Simulation summary

formula; space group; system; functional; remark; log₁₀(N_vac/N_host) for a trapped O fraction of 0.5 at T = 100 °C; log₁₀(N_vac/N_host) for a trapped O fraction of 0.5 at T = 400 °C; log₁₀(N_vac/N_host) for a trapped O fraction of 0.5 at T = 800 °C
ZrC; Fm-3m; O trapped at a vacancy of Zr; r2SCAN meta-GGA; "not checked against measurements; the lone vacancy reconstructs, with host C displaced off the lattice sites"; -58.8; -32.2; -19.8